AM05+SOC gives MnRh₂In in R3̄m a density of states within about 0.4 eV of the Fermi level of 0.560 states/eV per atom, a largest spin moment on one atom of 3.709 μB and a largest orbital moment on one atom, in size of 0.029 μB.